Calculated properties

1. TaPd$_{2}$Te$_{3}$ (space group P2$_{1}$/m): r²SCAN+rVV10 real part of the dielectric function at 633 nm 9.6, ε″(633 nm) 12
2. ZnFeF$_{5}$ (space group P2$_{1}$/c): r²SCAN+U shifted to the HSE06 gap refractive index (589 nm, nearly ⊥ ab plane) 1.54, RI at 589 nm (vibration direction 8° from a) 1.57, refractive index for 589 nm light polarised parallel to the b-axis 1.57